Simulation summary

ZrSi3O8 (P-4m2) by PBEsol => calculated band-gap energy 4.8 eV